At the PBEsol level, MgSc2YZn4 (10-10) in #166 (film 6.8 angstroms in thickness) shows a specific surface energy of 1.40 J m⁻². According to PBEsol, GaPd2RhSc4 in #166 has a lowest Γ-point phonon frequency excluding acoustic modes (imaginary reported as negative) of 65.43 cm-1. According to r2SCAN+SOC, PdTi4 in #139 has a mean density of states in a window of roughly ±0.2 eV centred on EF of 1.278 states/eV per atom. According to HSE06, the Zn_{Al} defect in AlPt5Si in #123 (1 in every 4 substituted) has a mean density of states in a window of roughly ±0.4 eV centred on EF of 0.357 states/eV per atom. According to HSE06, the (001) surface of CaIrIn4 in Pmma (22.3 Å film) (remark: doubtful: it includes the strain energy of another functional's geometry) has a specific surface energy of 0.96 J m⁻². According to PET-OMat-S (machine-learned potential), Mo5WSi2 in P-4m2 has a bulk modulus B of 249 GPa. At the PBEsol level, Au2InLa3Mg3 (10-10) in #189 (film 19.6 angstroms in thickness) shows a specific surface energy of 1.08 J m⁻². At the PBEsol level, Cd4Ge3Pt4Si in #6 shows a mean density of states in a window of roughly ±0.4 eV centred on EF of 0.321 states/eV per atom and an enthalpy of mixing ΔH_mix from the Pnma end members CdPtSi and CdPtGe of -1.331 meV atom⁻¹. According to PBEsol, Cd2Cs2KMg2RbSb4 in #42 (remark: doubtful: the gap is so narrow that the bands may be inverted) has a mh* (harmonic average over directions) of 0.365 m_e. At the r2SCAN+D3(BJ) level, a neutral Se vacancy (site 8 of 8) in ZrTiSn2Se8 in P3m1 (48-atom cell) (remark: doubtful: the moment doesn't fit the electron count, so bands are partly filled on this k-mesh) shows a M_tot per cell of 1.351 μB and a highest spin magnetic moment among all atomic sites of 0.194 μB. At the r2SCAN+D3(BJ) level, the neutral Te_{Se} defect (site 6 of 7) in Pt3Se7TeZr in #156 (36-site supercell) shows a mean radial displacement of the defect's first coordination shell (positive outward) of 0.064 Å and a maximum change in position of a host atom of 0.072 Å. At the LDA level, the neutral v_{O} defect (next to 1 Cd and 3 Zn) in CdO6Zn5 in #21 (24-atom simulation cell, with respect to the elemental phases) (remark: doubtful: it includes the strain energy of another functional's geometry) shows a defect formation energy of 4.17 eV.